Calculated properties

Crystal & Case & Method & E_mix (reference: ZrSnSe4 and HfSnSe4 sheets of the same type) [meV per atom] \\
\hline
ordered Hf0.5Zr0.5SnSe4 & two-dimensional crystal & DFT-PBEsol & 0.121 \\